Simulation summary

DFT-PBEsol predicts that Fe₂Pt [No. 155] (on the lattice of Ru2Pt) has a density of states within about 0.2 eV of the Fermi energy of 1.169 states/eV per atom, a spin polarisation in the vicinity of the Fermi level of -68.72 % and a maximum local spin moment of 2.773 μB.
PBE+D3(BJ) gives Mg₂AsBr [No. 160] (remark: without LO-TO splitting) an ω_max(Γ) of 340 1/cm.
Tersoff (force field) predicts that Ge₇Si₅ [No. 8] (remark: without LO-TO splitting) has an ω_max(Γ) of 504 1/cm.
DFT-PBEsol gives rock-salt MgSe [No. 225] a polycrystalline shear modulus in the Voigt-Reuss-Hill approximation of 44.51 GPa, a VRH-averaged elastic modulus E of 108.8 GPa, an elastic constant C11 of 127.7 GPa, an elastic constant C12 of 33.93 GPa and an elastic constant C44 of 42.99 GPa.